Calculated properties

* VMo in #65, cell parameters taken from VAl: r2SCAN-L electronic density of states near the Fermi level (within about 0.2 eV) 1.067 states/eV per atom, average band velocity magnitude at E$_F$ 4.431 10⁵ m/s
* TaGe$_2$ in #180: r2SCAN-L electronic density of states near the Fermi level (within about 0.2 eV) 0.370 states/eV per atom
* CrCo5 in P4/mmm: r2SCAN lowest zone-center optical phonon frequency (negative if imaginary) 117.1 cm⁻¹
* SrBaCu2As2 in P-3m1: r2SCAN formation energy from the elements -0.93 eV/atom
* Li$_3$VSe$_2$Te$_2$ in #35, cell parameters taken from Li$_3$NbSe$_2$Te$_2$: MACE-MPA-0 (machine-learned potential) (remark: without LO-TO splitting) highest Γ-point phonon frequency 398 cm⁻¹
* WSiC$_2$ in #186: HSE06 (remark: doubtful: it includes the strain energy of another functional's geometry) formation energy from the elements 0.35 eV/atom
* CuGaBr$_4$ in #82: SCAN0 theoretical bandgap 4.31 eV
* ordered Ta$_{0.5}$Nb$_{0.5}$As$_2$ in #8, -1.5% [001] uniaxial strain: GAM E$_{strain}$ 3.118 meV per atom, uniaxial stress (+ tensile, − compressive) -3.391 GPa
* MoSTe in #12: r2SCAN+rVV10 (remark: without LO-TO splitting) highest Γ-point phonon frequency 367 cm⁻¹
* Cd$_2$MgSeTe$_2$ in #44: PET-OMAD-S (machine-learned potential) K$_0$ 42 GPa
* In$_5$Al$_2$P$_4$As$_3$ in #160, (0001) biaxial strain, ε = +0.8%: PET-OMAD-S+D3(BJ) (machine-learned potential) (remark: without LO-TO splitting) highest Γ-point phonon frequency 439 cm⁻¹
* TiSnPtS$_6$ in #146, (0001) biaxial strain, ε = -2.4%: HSE06+D3(BJ) (remark: without LO-TO splitting) highest Γ-point phonon frequency 375 cm⁻¹
* ScHfTi$_2$N$_4$ in #10: MS2 (remark: doubtful: it includes the strain energy of another functional's geometry) formation energy from the elements -1.91 eV/atom
* In$_5$Al$_2$AsSb$_6$ in #160: PBEsol formation energy from the elements -0.09 eV/atom
* Si$_2$Se$_2$SO in #5: r2SCAN volume 22.6 Å³ per atom
* InGa$_3$Al$_2$P$_6$ in #25: PBEsol (remark: doubtful) mean electronic dielectric constant ε$_∞$ 9.979, polarization-averaged long-wavelength refractive index 3.159
* TiHfGa6 in P4/mmm, on the lattice of ScHfGa6: PBEsol+DMFT maximum long-time d-shell magnetic moment in the paramagnetic phase 0.193 μ_B, largest instantaneous d-shell magnetic moment 1.644 μ_B, ratio of the quasiparticle effective mass to the band mass 1.097
* MoMgZn$_2$ in #123: r2SCAN mass density 6.718 g/cm3, avg. NN distance r$_{NN}$ 2.729 Å, lattice parameter a 2.729 Å, c 8.334 Å, mean bond length between the Mg site and its 12 nearest neighbours 2.839 Å
* ordered ScTe$_{0.5}$S$_{0.5}$ in #194, (0001) biaxial strain, ε = -3.6%: PBEsol volume 19.4 Å³ per atom
* VGeP in #107: SCAN electronic density of states near the Fermi level (within about 0.2 eV) 0.404 states/eV per atom, average band velocity magnitude at E$_F$ 3.138 10⁵ m/s
* BaSrSnO4 in Cmcm: rigid-ion Morse (force field) (remark: without LO-TO splitting) highest Γ-point phonon frequency 835 cm⁻¹
* Mg3HgTe4 in P-43m: TASK theoretical smallest valence-to-conduction band gap at the same k-point 1.984 eV
* TiPdPtIn in F-43m: PBEsol volume 16.2 Å³ per atom
* ZnAg$_5$ in #123: PET-OMAD-S (machine-learned potential) elastic constant C$_{44}$ 53.89 GPa, ν (Hill average) 0.347, aggregate compressional wave velocity V$_P$ 3.982 km s⁻¹, transverse wave speed c$_T$ in a polycrystalline solid 1.929 km s⁻¹, elastic Debye temperature θ$_D$ 255.6 K